Calculated properties

According to r2SCAN+rVV10, Bi5La3Li (P63/mcm) has a formation enthalpy of -0.89 eV/atom.

At the r2SCAN+rVV10, for the best-conducting or the mean polarisation level, SSeY (P21/c) shows a photon energy at which the interband ε2 reaches 1 for the best-conducting or the mean polarization of 1.02 eV and a ħω_p of the lowest plasmon (most conductive polarisation or polarisation average) of 0.58 eV.

At the r2SCAN level, Y2Se3Br (C2/m) shows a conduction-band density of states effective mass of 3.08 mₑ, a lightest principal electron mass of 0.19 mₑ, a vertical energy gap from the conduction band edge to the next band up of 2.27 eV, a density of states effective mass of holes mdh of 1.42 mₑ, a minimum eigenvalue of the hole effective-mass tensor of 0.35 mₑ and a VB1–VB2 splitting at the VBM of 0.18 eV.

At the LDA level, BMo2 (I4/m) shows a TD-DFT optical penetration depth δp at λ = 30.4 nm of 5.9 nm, a TD-DFT optical penetration depth δp at λ = 58.4 nm of 5.7 nm, a TDDFT reflectance at 30.4 nm of 4.01 % and a TDDFT reflectance at 58.4 nm of 40.7 %.